Simulation summary

Compound & Space group & Theory & Remark & Formation energy [eV per atom] \\
\hline
Y$_{4}$Pt$_{4}$Ga & C2/m & HSE06 hybrid DFT & - & -1.29 \\
AgCuAl$_{2}$S$_{4}$ & I$\bar{4}$2m & PET-MAD-S 1.6 (machine-learned potential) & - & -0.93 \\
ordered Ba$_{0.5}$Ca$_{0.5}$Se$_{0.5}$Te$_{0.5}$ & Cm & HSE06 hybrid DFT & - & -2.04 \\
ordered NiIrGe$_{0.5}$Si$_{0.5}$ & P4/mmm & r2SCAN meta-GGA & doubtful: it includes the strain energy of another functional's geometry & -0.26 \\
RuNi2Pt2Pd & I-4m2 & r2SCAN meta-GGA & doubtful & -0.01 \\
AgBaCoH$_{6}$ & F$\bar{4}$3m & r2SCAN meta-GGA & - & -0.21 \\
Ir$_{2}$P$_{3}$N & P2$_{1}$ & DFT (PBEsol) & - & -0.39 \\
Mg3La2LuN3O3 & C2/m & AM05 & doubtful: it includes the strain energy of another functional's geometry & -1.99 \\
Mn$_{2}$GeBr$_{6}$ & P$\bar{3}$1c & DFT-LDA & doubtful: it includes the strain energy of another functional's geometry & -0.81 \\
MgAu$_{4}$In$_{2}$ & I4/mmm & DFT (PBEsol) & - & -0.20 \\
ZrSnSe$_{2}$Te$_{2}$ & P$\bar{3}$m1 & r²SCAN+D3(BJ) & - & -0.82 \\
Ag$_{2}$SnCl$_{6}$ & R$\bar{3}$ & HSE06+D3(BJ) & - & -0.89 \\